{"formula": "GeS2Se4Sn2", "sg": "P3m1, no. 156", "xc": "HSE06", "remark": "doubtful: it includes the strain energy of another functional's geometry", "formation energy [eV per atom]": -0.29}
{"formula": "silver gold aluminum sulfide AgAuAl2S4", "sg": "I-4, no. 82", "xc": "rSCAN", "formation energy [eV per atom]": -0.83}